HSE run on TaNbRu5Co in P4/mmm, no. 123, neutral niobium-on-tantalum antisite defect (Nb_Ta), 32-atom supercell, referenced to the pure elements (remark: doubtful: it includes the strain energy of another functional's geometry) finished: E_form = 0.3 eV
GGA-PBEsol run on ordered In0.375Ga0.625Sb in P-4m2, no. 115, neutral missing indium atom (v_In) (site 1 of 2), 32-atom supercell, referenced to the pure elements (remark: doubtful) finished: E_form = 1.5 eV
vdW-DF-C09 run on KGeVCl6 in P312, no. 149, neutral native chlorine interstitial (Cl_i), 27-atom supercell, referenced to the pure elements (remark: doubtful: it includes the strain energy of another functional's geometry) finished: E_form = -1.4 eV
GGA-PBEsol run on TaCuAl6 in P4/mmm, no. 123, neutral missing aluminum atom (v_Al) (next to 8 Al, 2 Cu and 2 Ta), 32-atom supercell, referenced to the pure elements finished: E_form = 0.6 eV
optB88-vdW run on ordered GaTe0.125Se0.625S0.25 in Pm, no. 6, neutral missing sulfur atom (v_S) (site 2 of 2), 32-atom supercell, referenced to the pure elements (remark: doubtful: it includes the strain energy of another functional's geometry) finished: E_form = 3.0 eV
GGA-PBEsol run on MgCoZn11 in P-1, no. 2, neutral missing zinc atom (v_Zn) (next to 1 Co, 2 Mg and 9 Zn), 26-atom supercell, referenced to the pure elements finished: E_form = 0.5 eV
GGA-PBEsol run on Ga3Al3PAs5 in Pmm2, neutral P-on-Al antisite (site 1 of 2), 24-atom cell, from the pure elements finished: E_form = 2.5 eV
r²SCAN run on In2Al5Sb7 in I-4m2, no. 119, neutral copper in an interstitial position (Cu_i), 28-atom supercell, referenced to the pure elements finished: E_form = 1.6 eV
revTPSS run on In3GaAl2P6 in Pm, neutral Al vacancy (site 2 of 2), 24-atom cell, from the pure elements (remark: doubtful: it includes the strain energy of another functional's geometry) finished: E_form = 4.7 eV
r²SCAN run on CaPt3PdB in P6/mmm, no. 191, neutral missing boron atom (v_B), 36-atom supercell, referenced to the pure elements finished: E_form = 1.1 eV
r²SCAN+rVV10 run on Ni5GaBi in P4/mmm, neutral Ni-on-Ga antisite, 28-atom cell, from the pure elements finished: E_form = 1.8 eV
HSE run on Zr5NbCN5 in P4/mmm, no. 123, neutral niobium-on-zirconium antisite defect (Nb_Zr) (next to 1 C and 5 N), 48-atom supercell, referenced to the pure elements (remark: doubtful: it includes the strain energy of another functional's geometry) finished: E_form = 1.6 eV